First-principles data

We ran one-shot HSE06 on r2SCAN+rVV10 orbitals and geometries on a vacuum-separated ZrO₂ (001) slab containing 6 cation planes and constructed from the tetragonal structure (space group P42/nmc) (indexed with a = 3.6 Å, b = 3.6 Å, c = 5.2 Å, clean slab biaxially strained by +3%, symmetry fixed) (remark: not checked against measurements) and found that its relative energy of the identically strained bulk counterpart (unstrained monoclinic P21/c bulk taken as zero) is 217.1 meV per cation.